| Formula | Symmetry | System | Functional | Remark | Result |
|---|---|---|---|---|---|
| bare TiN(100) surface | - | surface N atom (bonded to 5 Ti, and to Ta of the adsorbate; 0.1 Å above the adsorbate-free surface's top heavy atom) beside the adsorbed product of the step Ta(NtBu)(NEt2)3 → Ta(NtBu)(NEt2)2* + NEt2*, coverage 0.86 × 10¹⁴ cm⁻² | r2SCAN+rVV10 | the product may have lower forms | length of the shortest nitrogen–titanium bond 2.10 Å; largest bonded N–Ti distance 2.22 Å; surface–adsorbate N–Ta bond length 2.01 Å |
| diamond cubic Si | Fd-3m | In on Si's site next to Sn on Si's site, net spin 1 μB at charge 0 and 0 μB at charge -1 | HISS | the pair isn't bound at some charges; this method missed its lab check | (0/-) thermodynamic transition level above the valence band edge 0.49 eV; (0/-) thermodynamic transition level below the conduction band edge 0.93 eV |
| the transition state for diffusion of N into the Cu(100) surface | - | the most weakly bound atom of an adsorbed layer of 5.1 N atoms/nm² (3 per cell), with the others left on the surface, between its most stable site up to 2.15 Å deep and that 2.15 to 4.3 Å deep | rev-vdW-DF2 | - | wavenumber ν̃ of the lower of two localised N modes across the path in a static lattice 500 cm^-1; higher frequency of the two N modes orthogonal to the reaction coordinate in a rigid host 541 cm^-1 |
| gas-phase reaction WCp2H2 → WCpH2 + Cp | - | - | a collision-limit estimate on PBE0-D3(BJ) | not checked against measurements; a ground state's spin is unsure | upper-bound log10 k(p→∞) at 200 °C, with k in s⁻¹ -34.3; upper-bound log10 k(p→∞) at 300 °C, with k in s⁻¹ -24.3; upper-bound log10 k(p→∞) at 400 °C, with k in s⁻¹ -17.2 |